- N adlayer on the mixed Al/Co-terminated CoAl(110) surface, surface cell area 0.91 nm²: optB88-vdW//rev-vdW-DF2 (remark: not checked against measurements; the surface itself rearranges; lies above a mixture of thinner and denser layers in rev-vdW-DF2) mean energy of formation per adsorbate from N₂(g) at 8.8 per nm² -0.33 eV
- transition state of the gas-phase protolysis Pt(acac)2 + HCOOH → Pt(HCOO)(acac) + Hacac, singlet path; Hacac: acetylacetone (enol), acac: acetylacetonate: ωB97X-D3(BJ) forming H–O bond length 1.78 angstrom, Mayer bond order of the forming H-O bond 0.09